Simulation summary

We ran HSE06 hybrid DFT on a HfRuPdGa(100) slab [I-4m2] (8.4 Å film) (remark: doubtful: it includes the strain energy of another functional's geometry) and found that its γ_surf is 2.07 J/m^2.
When the neutral V_{Y} defect (8-fold site) in Y3RhZn2 [P4/mmm] (24-atom cell, from the pure elements) is calculated with MS1 (remark: doubtful: it includes the strain energy of another functional's geometry), the E_f is 2.48 eV.
We ran r2SCAN+rVV10 on a Ni6In2C(111) slab [Fm-3m] (17.3 Å film) and found that its γ_surf is 1.74 J/m^2.
When the (110) surface of Al2GeS [I-42d] (9.9 Å film) is calculated with EV93, the computed minimum direct band gap is 0.708 eV.
We ran r2SCAN meta-GGA on a slab model of the (100) surface of TiPd2Sn (about 8 Å thick ({110} on the underlying tetragonal axes), with Rh for the outermost Pd) (remark: doubtful) and found that its work function φ is 4.12 eV.
When a V4W5(010) slab [C2/m] (8.6 Å film) is calculated with optB88-vdW (remark: doubtful: it includes the strain energy of another functional's geometry), the γ_surf is 3.12 J/m^2.
When BiSbO3 [P2_1] is calculated with SevenNet-0 (machine-learned potential), the formation energy per atom is -1.30 eV atom⁻¹.
We ran r2SCAN meta-GGA on a BaYIn2(110) slab [P4/mmm] (11.0 Å film) and found that its work function φ is 3.05 eV.
We ran r2SCAN+D3(BJ)-ATM on TiNbMo4Ru2 [R-3m] and found that its electronic DOS in a window of about ±0.2 eV centered on the Fermi energy is 1.012 states/eV per atom.
We ran HSE06 hybrid DFT on Ag2CdGeSe3Te [Cm] and found that its computed bandgap energy is 0.70 eV.
When the S_{F} defect (site 1 of 3) in BaBOF3 [P2_1/c] (1 in 24) is calculated with SevenNet-0 (machine-learned potential), the ΔE_sub is 4.94 eV.
We ran GGA-PBEsol on the (001) surface of Y2HfO5 [Cmcm] (5.4 Å film) and found that its E_vac − E_VBM is 4.03 eV.
When HfSc8Ge3N3 [Cm] (middle pair) is calculated with HSE06 hybrid DFT, the electronic DOS in a window of about ±0.4 eV centered on the Fermi energy is 0.440 states/eV per atom.
When Ti4NiCu [P4/mmm] is calculated with HSE06 hybrid DFT, the volume per atom is 14.9 Å³/atom.
When the (110) surface of VMo [P4/nmm] (10.8 Å film) is calculated with r2SCAN meta-GGA, the γ_surf is 2.90 J/m^2.
We ran r2SCAN meta-GGA on RbAgAu2Se2 [C2/m] and found that its direction-averaged hole mass mh (harmonic mean) is 0.471 m0, its Hill shear modulus is 6.96 GPa, its Hill Young's modulus EH is 18.00 GPa, its mixing energy relative to RbAg3Se2 and RbAu3Se2 in the P-3m1 structure is -18.63 meV per atom, its Hill-averaged Poisson ratio is 0.293 and its longitudinal sound velocity vl (polycrystalline) is 1.862 km/s.
When the (010) surface of Pt5Ni [Cmmm] (17.4 Å film) is calculated with HSE06 hybrid DFT (remark: doubtful), the work function φ is 5.56 eV.
When a two-dimensional (2D) nanosheet of RuI3 [R-3] (1 layer) is calculated with PET-OMAD-S (machine-learned potential) (remark: doubtful: it includes the strain energy of another functional's geometry), the formation energy per atom is -0.21 eV atom⁻¹.
We ran r2SCAN meta-GGA on the neutral V_{Mo} defect in Hf2Mo3Cr [R-3m] (24-atom cell) and found that its electronic DOS in a window of about ±0.4 eV centered on the Fermi energy is 0.813 states/eV per atom.
When a Cu2AsCl(11-20) slab [P3m1] (5.0 Å film) is calculated with BLYP (remark: doubtful: the gap is so narrow that the bands may be crossed or inverted), the computed bandgap energy is 0.10 eV.
We ran v2-sregTM on BaSrZnAl [R3m] and found that its electronic DOS in a window of about ±0.4 eV centered on the Fermi energy is 0.974 states/eV per atom.
When SrLaGa2 [P21/m] is calculated with GGA-PBEsol, the formation energy per atom is -0.51 eV atom⁻¹.
We ran GGA-PBEsol on As substituting for Ge in pyrite-type GeN2 [Pa-3] (1 in 8) (remark: doubtful) and found that its computed maximum gap around the Fermi energy is 0.590 eV.
We ran r2SCAN meta-GGA on Hg substituting for Al in Ga3AlPAs3 [Pmm2] (1 in 4) (remark: doubtful) and found that its ΔE_sub is 2.19 eV.
We ran GGA-PBEsol on the (11-20) surface of Cs5CuSb2 [R-3m] (9.5 Å film) and found that its γ_surf is 0.27 J/m^2.
We ran HSE06 hybrid DFT on an Al5P2Sb3(11-20) slab [R3m] (8.3 Å film) and found that its computed bandgap energy is 1.47 eV.
When a neutral Hf vacancy (site 1 of 3) in Hf2TiN2O3 [Amm2] (48-atom cell) is calculated with HSE06 hybrid DFT, the computed highest occupied to lowest unoccupied eigenvalue gap is 1.990 eV.
When the (0001) surface of Ir2CoAl4 [R-3m] (6.6 Å film) is calculated with HSE06 hybrid DFT, the work function φ is 4.36 eV.
When the Bi_{Si} defect (site 2 of 2) in Co6Hf2ZrSi6 [Fmmm] (1 in 18) is calculated with r2SCAN meta-GGA, the electronic DOS in a window of about ±0.4 eV centered on the Fermi energy is 0.521 states/eV per atom.
We ran r2SCAN meta-GGA on the neutral Vac_{V} defect in Y2VIr3 [R-3m] (24-atom cell, from the pure elements) and found that its E_f is 2.17 eV.
We ran HSE06+D3 on In2Al3Ga3Te4S4 [Cm] and found that its mixing energy relative to InGa3Te2S2 and InAl3Te2S2 in the P3m1 structure is -10.58 meV per atom.
We ran GGA-PBEsol on MnPd5 [Amm2] and found that its electronic DOS in a window of about ±0.4 eV centered on the Fermi energy is 1.264 states/eV per atom and its largest local spin magnetic moment μ_spin is 3.913 μ_B.